Within GGA-PBEsol, ordered GeS0.125Te0.875 (Pmmm) is found to have a formation energy of -0.1 eV per atom.
Within LAK, NaCdBO3 (C2/c) (remark: doubtful: it includes the strain energy of another functional's geometry) is found to have a formation energy of -2.1 eV per atom.
Within GGA-PBEsol, L10 iron palladium (P4/mmm) (remark: doubtful: it includes the strain energy of another functional's geometry) is found to have a formation energy of 0.0 eV per atom.
SrHfSb2S2 (P4mm) was studied in PET-OMat-S (machine-learned potential), where its formation energy equals -1.0 eV per atom.
Within RPBE+D3, ordered Mg0.25Cd0.25Zn0.5Se (Pm) is found to have a formation energy of -0.8 eV per atom.
kesterite Cu2ZnSnO4 was studied in GGA-PBE, where its formation energy equals -0.8 eV per atom.
Within SCAN, TiTa (Cmmm) (remark: doubtful: it includes the strain energy of another functional's geometry) is found to have a formation energy of 0.1 eV per atom.
Within MACE-MPA-0 (machine-learned potential), Ba3Bi2O6 (I4/mmm) is found to have a formation energy of -2.1 eV per atom.